First-principles data

Within r2SCAN+rVV10, AlEt3 adsorbed on amorphous SiO2 with 4.1 OH per nm² (adsorbed without dissociation, 0.69/nm²) (remark: one small patch, and a learned potential made the glass; the surface is metastable, as it has a lower form; at best metastable, as a reacted form is lower in r2SCAN+rVV10) is found to have a surface preparation energy (distortion to the adsorption geometry) of 0.23 eV, an energy cost of distorting the adsorbate from its free geometry to its adsorbed geometry of 0.28 eV, an interaction energy between the distorted adsorbate and distorted surface of -1.75 eV and an E_ads,nl (nonlocal dispersion part of the adsorption energy) of -0.49 eV.
Within r2SCAN+rVV10, Mo(NMe2)4 adsorbed on TiN(111), with a full layer of O in the places of the next N (adsorbed without dissociation, 1.08/nm²) (remark: an idealized termination; a bond of the surface opens) is found to have a surface preparation energy (distortion to the adsorption geometry) of 1.51 eV, an energy cost of distorting the adsorbate from its free geometry to its adsorbed geometry of 0.99 eV, an interaction energy between the distorted adsorbate and distorted surface of -4.10 eV and an E_ads,nl (nonlocal dispersion part of the adsorption energy) of -0.80 eV.
Within r2SCAN+rVV10, HfCl4(ads) on bare β-phase Ga2O3(010) (adsorbed without dissociation, 0.73/nm²) (remark: the surface is metastable, as it has a lower form; at best metastable, as a reacted form is lower in r2SCAN+rVV10; a bond of the surface opens) is found to have a surface preparation energy (distortion to the adsorption geometry) of 1.84 eV, an energy cost of distorting the adsorbate from its free geometry to its adsorbed geometry of 2.92 eV, an interaction energy between the distorted adsorbate and distorted surface of -8.65 eV, an E_ads,nl (nonlocal dispersion part of the adsorption energy) of -0.56 eV, a change in zero-point vibrational energy on adsorption of 0.04 eV and a largest harmonic wavenumber of the adsorbed species of 391 cm⁻¹.
Within r2SCAN+rVV10, N adatom on NH2/H-terminated Si(100)-(2×1) (one of each per dimer, all NH2 on the same side of the row) (coverage of 0.85 nm⁻²) (remark: the gap nearly closes, so it's sensitive to the cell and method; a bond of the surface opens) is found to have a surface preparation energy (distortion to the adsorption geometry) of 1.24 eV, an interaction energy between the distorted adsorbate and distorted surface of -6.24 eV, an E_ads,nl (nonlocal dispersion part of the adsorption energy) of -0.09 eV, a change in zero-point vibrational energy on adsorption of 0.10 eV and a largest harmonic wavenumber of the adsorbed species of 1130 cm⁻¹.
Within r2SCAN+rVV10, Co(CO)3(NO)/Cu(111), clean surface (adsorbed without dissociation, 1.14/nm²) is found to have a surface preparation energy (distortion to the adsorption geometry) of 0.16 eV, an energy cost of distorting the adsorbate from its free geometry to its adsorbed geometry of 2.42 eV, an interaction energy between the distorted adsorbate and distorted surface of -3.69 eV and an E_ads,nl (nonlocal dispersion part of the adsorption energy) of -0.65 eV.
Si2Cl6 adsorbed on hydroxylated monoclinic HfO2(-111), with 2.3 terminal OH and 2.3 bridging OH per nm² (coverage 0.76 per nm², intact) was studied in r2SCAN+rVV10 (remark: partly dissociated, with a bond stretched by over 18%; at best metastable, as a reacted form is lower in r2SCAN+rVV10), where its surface preparation energy (distortion to the adsorption geometry) equals 3.30 eV, its energy cost of distorting the adsorbate from its free geometry to its adsorbed geometry equals 4.04 eV, its interaction energy between the distorted adsorbate and distorted surface equals -9.31 eV and its E_ads,nl (nonlocal dispersion part of the adsorption energy) equals -0.74 eV.
AlMe3 adsorbed on a free monolayer of MoS2, with one top S in 16 missing (adsorbed without dissociation, 0.72/nm²) was studied in r2SCAN+rVV10, where its surface preparation energy (distortion to the adsorption geometry) equals 0.00 eV, its energy cost of distorting the adsorbate from its free geometry to its adsorbed geometry equals 0.09 eV, its interaction energy between the distorted adsorbate and distorted surface equals -0.74 eV and its E_ads,nl (nonlocal dispersion part of the adsorption energy) equals -0.37 eV.
Within r2SCAN+rVV10, SiMe3(NMe2) adsorbed on bare α-MoO3(010) (coverage 0.77 per nm², intact) (remark: the gap nearly closes, so it's sensitive to the cell and method; at best metastable, as a reacted form is lower in r2SCAN+rVV10) is found to have a surface preparation energy (distortion to the adsorption geometry) of 0.06 eV, an energy cost of distorting the adsorbate from its free geometry to its adsorbed geometry of 0.11 eV, an interaction energy between the distorted adsorbate and distorted surface of -0.91 eV and an E_ads,nl (nonlocal dispersion part of the adsorption energy) of -0.38 eV.
acetone adsorbed on Si0.5Ge0.5(100)-(2×1), with one H on each dimer atom (coverage 0.82 per nm², intact) was studied in r2SCAN+rVV10 (remark: one random arrangement of the alloy; at best metastable, as a reacted form is lower in r2SCAN+rVV10), where its surface preparation energy (distortion to the adsorption geometry) equals 0.01 eV, its energy cost of distorting the adsorbate from its free geometry to its adsorbed geometry equals 0.01 eV, its interaction energy between the distorted adsorbate and distorted surface equals -0.39 eV and its E_ads,nl (nonlocal dispersion part of the adsorption energy) equals -0.23 eV.
NH3 adsorbed on bare hexagonal La2O3(0001) (coverage 0.83 per nm², intact) was studied in r2SCAN+rVV10, where its surface preparation energy (distortion to the adsorption geometry) equals 0.04 eV, its energy cost of distorting the adsorbate from its free geometry to its adsorbed geometry equals 0.01 eV, its interaction energy between the distorted adsorbate and distorted surface equals -0.73 eV, its E_ads,nl (nonlocal dispersion part of the adsorption energy) equals -0.11 eV, its change in zero-point vibrational energy on adsorption equals 0.07 eV and its largest harmonic wavenumber of the adsorbed species equals 3597 cm⁻¹.
P(OEt)3 adsorbed on hydroxylated α-Al2O3(0001), with 15.3 bridging OH per nm² (coverage 0.73 per nm², intact) was studied in r2SCAN+rVV10, where its surface preparation energy (distortion to the adsorption geometry) equals 0.07 eV, its energy cost of distorting the adsorbate from its free geometry to its adsorbed geometry equals 0.18 eV, its interaction energy between the distorted adsorbate and distorted surface equals -1.30 eV and its E_ads,nl (nonlocal dispersion part of the adsorption energy) equals -0.61 eV.
Within r2SCAN+rVV10, clean GaAs(110) with adsorbed ZrCl4 (adsorbed without dissociation, 0.74/nm²) is found to have a surface preparation energy (distortion to the adsorption geometry) of 0.37 eV, an energy cost of distorting the adsorbate from its free geometry to its adsorbed geometry of 1.14 eV, an interaction energy between the distorted adsorbate and distorted surface of -2.75 eV, an E_ads,nl (nonlocal dispersion part of the adsorption energy) of -0.44 eV, a change in zero-point vibrational energy on adsorption of 0.01 eV and a largest harmonic wavenumber of the adsorbed species of 386 cm⁻¹.
Within r2SCAN+rVV10, AlEt3 adsorbed on bare Ru(0001) (adsorbed without dissociation, 0.99/nm²) (remark: partly dissociated, with a bond stretched by over 18%) is found to have a surface preparation energy (distortion to the adsorption geometry) of 0.27 eV, an energy cost of distorting the adsorbate from its free geometry to its adsorbed geometry of 3.30 eV, an interaction energy between the distorted adsorbate and distorted surface of -6.51 eV and an E_ads,nl (nonlocal dispersion part of the adsorption energy) of -0.91 eV.
CF2 on the fluorinated anatase TiO2(101) surface, terminal F 5.2 nm⁻², bridging F 5.2 nm⁻² (adsorbed without dissociation, 0.86/nm²) was studied in r2SCAN+rVV10 (remark: at best metastable, as a reacted form is lower in r2SCAN+rVV10), where its surface preparation energy (distortion to the adsorption geometry) equals 0.76 eV, its energy cost of distorting the adsorbate from its free geometry to its adsorbed geometry equals 0.07 eV, its interaction energy between the distorted adsorbate and distorted surface equals -1.14 eV, its E_ads,nl (nonlocal dispersion part of the adsorption energy) equals -0.19 eV, its change in zero-point vibrational energy on adsorption equals 0.09 eV and its largest harmonic wavenumber of the adsorbed species equals 1319 cm⁻¹.
Within r2SCAN+rVV10, atomic F adsorbed on bare AlN(10-10) (coverage 1.08 per nm²) is found to have a surface preparation energy (distortion to the adsorption geometry) of 0.92 eV, an interaction energy between the distorted adsorbate and distorted surface of -5.73 eV, an E_ads,nl (nonlocal dispersion part of the adsorption energy) of -0.04 eV, a change in zero-point vibrational energy on adsorption of 0.06 eV and a largest harmonic wavenumber of the adsorbed species of 814 cm⁻¹.
Within r2SCAN+rVV10, HexSH adsorbed on diamond(100)-(2×1), with one H on each dimer atom (adsorbed without dissociation, 0.99/nm²) is found to have a surface preparation energy (distortion to the adsorption geometry) of 0.00 eV, an energy cost of distorting the adsorbate from its free geometry to its adsorbed geometry of 0.01 eV, an interaction energy between the distorted adsorbate and distorted surface of -0.57 eV and an E_ads,nl (nonlocal dispersion part of the adsorption energy) of -0.47 eV.
Within r2SCAN+rVV10, NH2 adsorption on GaN(0001) covered by OH on 0.75 and H2O on 0.25 of the top Ga atoms (adsorbed without dissociation, 0.95/nm²) (remark: the slab has an unscreened polarization field; the surface is metastable, as it has a lower form) is found to have a surface preparation energy (distortion to the adsorption geometry) of 0.21 eV, an energy cost of distorting the adsorbate from its free geometry to its adsorbed geometry of 0.01 eV, an interaction energy between the distorted adsorbate and distorted surface of -0.60 eV, an E_ads,nl (nonlocal dispersion part of the adsorption energy) of -0.10 eV, a change in zero-point vibrational energy on adsorption of 0.10 eV and a largest harmonic wavenumber of the adsorbed species of 3497 cm⁻¹.
dicobalt hexacarbonyl tert-butylacetylene adsorbed on Mo(110), with half a layer of O in threefold hollows (2×1) (adsorbed without dissociation, 0.55/nm²) was studied in r2SCAN+rVV10 (remark: at best metastable, as a reacted form is lower in r2SCAN+rVV10), where its surface preparation energy (distortion to the adsorption geometry) equals 0.96 eV, its energy cost of distorting the adsorbate from its free geometry to its adsorbed geometry equals 3.57 eV, its interaction energy between the distorted adsorbate and distorted surface equals -6.22 eV and its E_ads,nl (nonlocal dispersion part of the adsorption energy) equals -1.16 eV.
Within r2SCAN+rVV10, SiHCl3 adsorbed on hydroxylated bixbyite Y2O3(111), with 3.1 bridging OH per nm² (coverage 0.52 per nm², intact) (remark: at best metastable, as a reacted form is lower in r2SCAN+rVV10) is found to have a surface preparation energy (distortion to the adsorption geometry) of 1.52 eV, an energy cost of distorting the adsorbate from its free geometry to its adsorbed geometry of 3.47 eV, an interaction energy between the distorted adsorbate and distorted surface of -7.22 eV, an E_ads,nl (nonlocal dispersion part of the adsorption energy) of -0.40 eV, a change in zero-point vibrational energy on adsorption of 0.02 eV and a largest harmonic wavenumber of the adsorbed species of 2285 cm⁻¹.
hexafluoroacetylacetone (enol) adsorbed on bare C54-TiSi2(001) (adsorbed without dissociation, 0.64/nm²) was studied in r2SCAN+rVV10 (remark: the thin slab distorts; the surface is metastable, as it has a lower form), where its surface preparation energy (distortion to the adsorption geometry) equals 0.36 eV, its energy cost of distorting the adsorbate from its free geometry to its adsorbed geometry equals 4.21 eV, its interaction energy between the distorted adsorbate and distorted surface equals -7.92 eV and its E_ads,nl (nonlocal dispersion part of the adsorption energy) equals -0.59 eV.
Within r2SCAN+rVV10, HBr/Ni(111), clean surface (adsorbed without dissociation, 1.20/nm²) (remark: at best metastable, as a reacted form is lower in r2SCAN+rVV10) is found to have a surface preparation energy (distortion to the adsorption geometry) of 0.04 eV, an energy cost of distorting the adsorbate from its free geometry to its adsorbed geometry of 0.00 eV, an interaction energy between the distorted adsorbate and distorted surface of -0.45 eV, an E_ads,nl (nonlocal dispersion part of the adsorption energy) of -0.20 eV, a change in zero-point vibrational energy on adsorption of 0.02 eV and a largest harmonic wavenumber of the adsorbed species of 2471 cm⁻¹.
AsH3 adsorbate on NH2/NH-terminated β-Si3N4(0001) (6.0 NH2 nm⁻², 6.0 NH nm⁻²) (adsorbed without dissociation, 0.67/nm²) was studied in r2SCAN+rVV10, where its surface preparation energy (distortion to the adsorption geometry) equals 0.01 eV, its energy cost of distorting the adsorbate from its free geometry to its adsorbed geometry equals 0.00 eV, its interaction energy between the distorted adsorbate and distorted surface equals -0.26 eV, its E_ads,nl (nonlocal dispersion part of the adsorption energy) equals -0.15 eV, its change in zero-point vibrational energy on adsorption equals 0.03 eV and its largest harmonic wavenumber of the adsorbed species equals 2213 cm⁻¹.
Within r2SCAN+rVV10, ZrCl4 adsorbed on 4H-SiC(0001), with one H on each top Si atom (coverage 1.02 per nm², intact) is found to have a surface preparation energy (distortion to the adsorption geometry) of 0.00 eV, an energy cost of distorting the adsorbate from its free geometry to its adsorbed geometry of 0.00 eV, an interaction energy between the distorted adsorbate and distorted surface of -0.32 eV, an E_ads,nl (nonlocal dispersion part of the adsorption energy) of -0.27 eV, a change in zero-point vibrational energy on adsorption of 0.01 eV and a largest harmonic wavenumber of the adsorbed species of 426 cm⁻¹.
methyl alcohol adsorbed on an uncovered tantalum (110) surface (adsorbed without dissociation, 0.81/nm²) was studied in r2SCAN+rVV10 (remark: at best metastable, as a reacted form is lower in r2SCAN+rVV10), where its surface preparation energy (distortion to the adsorption geometry) equals 0.10 eV, its energy cost of distorting the adsorbate from its free geometry to its adsorbed geometry equals 0.07 eV, its interaction energy between the distorted adsorbate and distorted surface equals -1.28 eV, its E_ads,nl (nonlocal dispersion part of the adsorption energy) equals -0.25 eV, its change in zero-point vibrational energy on adsorption equals 0.03 eV and its largest harmonic wavenumber of the adsorbed species equals 3394 cm⁻¹.
Within r2SCAN+rVV10, HfCl4/Ti(0001), clean surface (adsorbed without dissociation, 0.84/nm²) (remark: may include a change of the slab's magnetic state; the slab's magnetism is unchecked; the slab's magnetism is probably much exaggerated; at best metastable, as a reacted form is lower in r2SCAN+rVV10) is found to have a surface preparation energy (distortion to the adsorption geometry) of 1.28 eV, an energy cost of distorting the adsorbate from its free geometry to its adsorbed geometry of 4.32 eV, an interaction energy between the distorted adsorbate and distorted surface of -9.87 eV, an E_ads,nl (nonlocal dispersion part of the adsorption energy) of -0.68 eV, a change in zero-point vibrational energy on adsorption of 0.02 eV and a largest harmonic wavenumber of the adsorbed species of 277 cm⁻¹.